Calculated properties

formula, system, theory, remark, result
interstitial Cl in a stack of monoclinic ZrO2(010) between TiN(001) electrodes with 5.5 more O per nm², "2.3 Å from the electrode's outer plane at interface 1, 9.2×10¹³ per cm²", LAK, one site in one model; not checked against measurements, "E_f(E_F,electrode) relative to molecular Cl2 0.53 eV"
O_i in a supercell of m-HfO2(001) between TiN(111) electrode slabs, "3.5 Å inside the electrode from interface 1, 6.3×10¹³ per cm²", r2SCAN, one site in one model; the defect moves or rebonds away from this site; only metastable here; not checked against measurements, "E_f(E_F,electrode) relative to molecular O2 -0.08 eV"